{"compound": "O3 Ti7", "space_group": "P63, #173", "method": "PBEsol", "net magnetic moment μ [μB/atom]": 0.00}
{"compound": "Ir2 Ni15 Os1 Zn2", "space_group": "R-3m, #166", "method": "r2SCAN", "net magnetic moment μ [μB/atom]": 0.59}
{"compound": "As3 Lu1 Zn3", "space_group": "P-3m1, #164", "method": "r2SCAN", "net magnetic moment μ [μB/atom]": 0.00}
{"compound": "Nb5 Re3", "space_group": "Im-3m, #229", "method": "r2SCAN", "net magnetic moment μ [μB/atom]": 0.00}